Simulation summary

the (001) monoclinic LuVO4 surface (P2/c) (5.1 Å slab) was studied in r2SCAN-L (remark: doubtful: it includes the strain energy of another functional's geometry), where its surface energy equals 0.6 J/m².